DFT results

Tl4Se5Te (space group I4/m) by SevenNet-l3i5 (machine-learned potential) -> lowest optical phonon at the zone centre (negative if imaginary) -80.05 cm⁻¹
Al3Ga4Sb3As4 (space group Imm2) by revTPSS (remark: doubtful: it includes the strain energy of another functional's geometry) -> energy of formation -0.23 eV/atom
InAlGa6As7Sb (space group Cm), -1.5% uniaxial strain parallel to [001] by HSE06 -> calculated smallest direct gap 1.123 eV
IrErSi3 (space group I4mm), -1.6% uniaxial strain parallel to [001] by PBEsol -> volume 16.7 Å³/atom
C3H5AuFN (space group P21/m) by PBEsol+D3(BJ) -> mean electron mass 1.96 m_e
Ru3VNbSi2 (space group R3m) by PET-OMAD-S (machine-learned potential) -> bulk modulus 228 GPa
CdHgBe2S4 (space group I-42m) by r2SCAN -> volume 19.5 Å³/atom
Sn6CoLa (space group P4/mmm), pressurized to 1.5 GPa by r2SCAN+rVV10 -> volume 25.3 Å³/atom
CuAgCs2Te2 (space group P-6m2) by mBEEF -> hole mass (harmonic mean over directions) 0.187 m_e
WSi (space group P213), +3% uniaxial strain along [111] by LDA -> calculated band gap 0.00 eV
Cr4SiN3 (space group P63/mmc) by r2SCAN (remark: not the ground state) -> energy of formation -0.54 eV/atom
PbSnOs (space group Ima2) by PET-OMat-S (machine-learned potential) -> volume 21.4 Å³/atom
RuLa3Si (space group Pm-3m) by HSE06 -> calculated band gap 0.00 eV
ZnV3 (space group Pm-3m), using the V3Ag cell parameters by AM05 -> net moment 0.23 μB/atom
Cd5SrP4 (space group P-3m1) by PBEsol -> energy of formation -0.29 eV/atom
BeSe (space group P63/mmc) by HISS -> calculated band gap 1.33 eV; vs measured: BeSe (F-43m): band gap = 4.2 eV